Calculated properties

monoclinic HfO<sub>2</sub> (P2<sub>1</sub>/c), Cu–In defect pair (Cu<sub>i</sub>–In<sub>Hf</sub>), charge -1, spin 1/2, about C1 symmetry, nucleus: Hf with 7 O at 2.07 to 2.28 Å and 1 Cu at 2.69 Å, 2.69 Å from the atom with the most spin by PBEsol on HSE06 geometries (remark: hardly checked against measurements for such a metal; this charge is never the stable one; the orbital term is left out, and may be large; the isotropic part lacks core polarization) => A<sub>iso</sub>(¹⁷⁷Hf) 3.40 MHz, ¹⁷⁷Hf dipolar HFC A<sub>dip</sub> (A∥ = A<sub>iso</sub> + 2A_dip) 3.04 MHz
ZnO (P63mc) with Sc on 1.39% of the Zn sites (5.9×10²⁰ cm⁻³), periodic array of neutral dopants, at the undoped r2SCAN lattice, no spin-orbit coupling by r²SCAN (remark: the same calculation in HSE06 missed its lab check) => optical band gap widening of the undoped host with the same number of electrons in the rigid-band model 0.956 eV, rigid-band electron optical effective mass of the undoped host at equal carrier density 0.395 m0, unscreened plasma energy of the undoped host in the rigid-band approximation at the same electron concentration 1.43 eV
amorphous indium gallium zinc oxide with an atomic ratio of In:Ga:Zn = 3:1:2, O atom (bonded to 3 In and 1 Zn; 3.16 Å from the defect) at an O vacancy with one H 3.6 Å away (charge -1; as H on metal; the missing O was bonded to 3 In and 1 Ga; the metals nearest to the vacant site are Zn at 1.5 Å, Ga at 1.6 Å, In at 2.5 Å, Zn at 2.8 Å and Zn at 3.5 Å) by r²SCAN (remark: not checked against measurements; a learned potential made the glass; it may ionize in a larger cell; metals trap two of the electrons, and in HSE06 such forms are almost never as stable as charge +1; without the cell's charged background, about 0.2 eV higher per unit of positive charge; with the core hole its sign may differ) => initial-state O 1s core-level shift (CLS) from the mean O binding energy in the defect-free film -0.14 eV, O 1s binding energy shift in the initial-state approximation, relative to the same atom without the defect -0.13 eV
diffusion of the pair of substitutional Mg and a vacancy on Si sites along the (011) twin boundary in MnP-type NiSi by r²SCAN (remark: not checked against measurements) => activation energy for migration along [100] 1.51 eV, activation energy for migration along [01-1] 1.51 eV, minimum migration barrier over directions, relative to the bulk value 0.17 eV, migration barrier in the easiest direction minus the bulk's, plus the segregation energy -0.19 eV
an O vacancy with added H near the interface of amorphous Hf0.5Zr0.5O2 on amorphous SiO2, 0.3 Å into the amorphous Hf0.5Zr0.5O2 from interface 1 by TASK (remark: one site in one model; a metastable level in HSE06; the passivant doesn't stay bonded at the defect; includes a wider rearrangement of the stack; the same calculation in HSE06 missed its lab check) => (+3/+2) charge transition level above the a-Hf<sub>0.5</sub>Zr<sub>0.5</sub>O<sub>2</sub> VBM 4.60 eV
alpha-Al2O3 (R-3c), F on O's site next to Zn on Al's site, in its lowest form at each charge by HSE06 (remark: the supercell may bias an open shell's anisotropy; not checked against measurements) => formation energy shift per percent of tensile biaxial (001) strain, q = +1, at E<sub>F</sub> = E<sub>V</sub> -115 meV/%, dE_f/dε for uniaxial stress ∥ [100] (ε > 0 in tension, q = +1, E<sub>F</sub> = E<sub>VBM</sub>, min. over orientations) -69 meV/%, max. dE_f/dε over orientations (uniaxial stress ∥ [100], tensile ε > 0, q = +1, E<sub>F</sub> = E<sub>VBM</sub>) -16 meV/%
amorphous In-Zn-O with In:Zn = 2:1, O atom (bonded to 3 In; 3.11 Å from the defect) at an O vacancy holding one H (charge +1; as H on metal; the missing O was bonded to 3 In and 1 Zn; nearest metals In at 2.1 Å, In at 2.2 Å, In at 2.5 Å, Zn at 2.7 Å and In at 3.6 Å) by r²SCAN (remark: such values missed their lab check; a learned potential made the glass; includes a lasting rearrangement of the glass) => nuclear quadrupole coupling constant C_Q of ¹⁷O 4.12 MHz, EFG asymmetry parameter η 0.41
amorphous Ga-Zn-O with Ga:Zn = 1:5, Zn atom (bonded to 5 O at 1.88 to 2.36 Å), defect-free quenched configuration #4 by r²SCAN (remark: such values missed their lab check; a learned potential made the glass) => C_Q(⁶⁷Zn) -39.0 MHz, EFG asymmetry parameter η 0.61
nitrided SiO2 on Si(001), added N atom (bonded to 1 H at 1.02 Å and 2 Si at 1.71 to 1.73 Å; 0.8 Å into the Si from the interface) at a regular Si-Si bond with added NH (charge 0; 0.8 Å into the Si from the interface) in a stack by HSE06 (remark: one small model of the interface) => ground-state N partial charge from intrinsic atomic orbitals -1.03 e
CH<sub>3</sub>-terminated Si(111) (one CH<sub>3</sub> per surface Si atom), surface Si atom (bonded to 3 Si, and to C of the adsorbate; 1.9 Å below the adsorbate-free surface's top heavy atom) beside reacted CF2 (turned into C2H3F2 (with CH3 from the slab, on Si)), 0.87 nm⁻² coverage by r²SCAN ΔSCF on r²SCAN+rVV10 geometries (remark: other products may be lower) => Si 2p3/2 BE (vs. E<sub>vac</sub> of the adsorbate-free surface, one-point calibration to experiment) 103.45 eV, XPS chemical shift of Si 2p3/2 from the substrate component 0.40 eV, Si 2p3/2 BE shift from the substrate line (initial-state part only) 0.20 eV, final-state contribution to the Si 2p3/2 core-level shift relative to the substrate peak 0.20 eV
polar orthorhombic (Pca21) ZrO<sub>2</sub> with Al on 12.5% of the cation sites and compensating vacancies on 3.12% of the O sites, in-plane cell vectors of the polar phase's (001) plane scaled by 0% biaxial strain, own orientation of lowest energy, one special quasi-random Zr<sub>28</sub>Al<sub>4</sub>O<sub>62</sub> cell by r²SCAN+rVV10 (remark: the best-oriented polar phase is strongly distorted) => cell volume normalised by the number of cation sites 33.19 Å^3, σ<sub>in</sub>-plane, mean (+ tensile, − compressive) -1.5 GPa
glassy Al<sub>3</sub>O<sub>3</sub>N, reaction Al-O + HBr → Al-Br + H-O of one molecule with one Al-O bond, one representative 1.84 Å bond, attacked Al coordinated by 4 O and 1 N, leaving O by 3 Al at 95° and 122° to that bond by PBE0-D3(BJ) on r²SCAN+rVV10 geometries (remark: a learned potential made the glass; the attacked bond doesn't fully break) => calculated HOMO–LUMO gap of the transition-state cell at Γ 5.31 eV, calculated Γ–Γ gap of the periodic cell in the product configuration 5.06 eV
wurtzite AlN (P6<sub>3</sub>mc), Y–C defect pair (Y<sub>Al</sub>–C<sub>N</sub>), charge 0, spin 1/2, about C3v symmetry, nucleus: Al with 4 N at 1.88 to 1.89 Å, 4.19 Å from the atom with the most spin, mean of 6 alike by DD-PBE0 on HSE06 geometries (remark: the isotropic part lacks core polarization) => isotropic ²⁷Al HFCC 0.78 MHz, axial part b of the aluminum-27 hyperfine interaction (A∥ = A<sub>iso</sub> + 2b) 0.50 MHz
cubic Y2O3 (Ia-3), Ni on Y's site, on the Y site with 6 O neighbours at a mean 2.28 Å, net spin 0 μB at charge +1 and 1 μB at charge 0 by HISS (remark: a lower electronic state was found; such values missed their lab check) => FWHM at 0 K of the luminescence from electron capture by a centre of charge +1 0.55 eV
zinc-blende SiGe (F-43m), O–vacancy defect pair (O<sub>i</sub>–V<sub>Si</sub>), ordered alloy, total magnetic moment 0 μB for q = 0 and 1 μB for q = -1 by HISS (remark: the same atoms are lower as another defect; such values missed their lab check) => FWHM at 0 K of the luminescence from electron capture by a centre of charge 0 0.11 eV, emission bandwidth at 0 K for hole capture by a center of charge -1 0.10 eV
β-ZrF<sub>4</sub>(100) + 1 ZrF<sub>4</sub> unit, reaction Zr(NH2)* + F* + NH3(g) → Zr(NH2)2* + HF(g) at the added Zr atom (originally bonded to 6 F), 1.54 nm² surface cell by RPBE//r²SCAN+rVV10 (remark: not checked against measurements; a state may be metastable) => reaction energy of ligand uptake 0.93 eV